Computed values

Within HSE, beta-K₂CO₃ is found to have a calculated band gap of 5.79 eV. Within r²SCAN, MgInGa6 in Pmm2 is found to have a calculated band gap of 0.00 eV. triclinic V₃O₄F₂ in P1̄ was studied in r2SCAN+U, where its calculated band gap equals 0.51 eV. Within HSE, monoclinic PbIn₂Br₄ in C2/m is found to have a calculated band gap of 1.36 eV. α-Y₂NCl₃ was studied in HSE, where its calculated band gap equals 4.85 eV. Within HSE, rhombohedral RbNaCd₂Br₆ in R3 is found to have a calculated band gap of 2.82 eV. C14H8CuN4S2 in C2/c was studied in HSE, where its calculated band gap equals 2.96 eV. Within HSE, Na2ZnBr4 in Pnma is found to have a calculated band gap of 5.13 eV. Within r²SCAN, trigonal TlInSiF₆ in P3m1 is found to have a calculated band gap of 4.38 eV. Within r2SCAN+U+rVV10, trigonal RbPbMn₂Br₈ in P3̄ is found to have a calculated band gap of 0.00 eV. Within HSE, tetragonal Ce₂Cu₂O₂TeSe in P4mm is found to have a calculated band gap of 2.23 eV. Within HSE, KLu(SeO4)2 in R-3 is found to have a calculated band gap of 6.00 eV.